Calculated properties

1. Mn9InGa2 (space group P-62m): DFT (r2SCAN) density of states within about 0.4 eV of the Fermi level 1.030 states/eV per atom, spin polarisation near the Fermi level 26.45 %, largest spin moment on one atom 2.985 μB
2. Pb₄SnGe (space group P4/mmm): DFT-PBE density of states within about 0.4 eV of the Fermi level 0.430 states/eV per atom
3. VNbS₄ (space group P6̄m2), neutral niobium vacancy, 24-atom cell, from the pure elements: MACE-MPA-0 (machine-learned potential) (remark: doubtful: it includes the strain energy of another functional's geometry) formation energy 5.34 eV
4. TiNbRu2 (space group P4/mmm), (110) surface, 4.3 Å film: DFT-PBEsol surface energy 2.42 J/m2
5. In2Ga2AlAs5 (space group R3m), (11-20) surface, 8.4 Å film: DFT-PBE surface energy 0.48 J/m2
6. MgCdF₄ (space group P4/mmm): DFT-PBEsol hole mass (harmonic mean over directions) 2.035 m_e
7. CoPd (space group Pmmm), (110)-oriented surface, 4.2 Å film: optB88-vdW density of states within about 0.2 eV of the Fermi level 0.956 states/eV per atom, spin polarisation near the Fermi level -60.00 %, largest spin moment on one atom 1.883 μB
8. In₂CTe (space group R3m), neutral indium-on-tellurium antisite defect, under -1% of biaxial strain in the (0001) plane (on the ordered crystal's own axes), 28-atom cell: DFT (r2SCAN) calculated gap between filled and empty levels 0.000 eV
9. ScH₂Cl (space group P6/mmm): DFT (LDA) formation energy -1.23 eV/atom
10. 3R-MoSe₂, isolated sheet, 3 layers: r²SCAN+rVV10 (remark: doubtful) electron affinity 4.04 eV
11. SbAs₇ (space group Pm), neutral arsenic vacancy (site 4 of 7), 64-atom cell: PBE+D3(BJ) mean outward shift of the defect site's first shell of neighbours -0.102 Å, largest shift of a host atom 0.387 Å
12. Nb₂WMo₂ (space group C2/m), (110)-oriented surface, 8.5 Å film: DFT-PBEsol density of states within about 0.2 eV of the Fermi level 0.825 states/eV per atom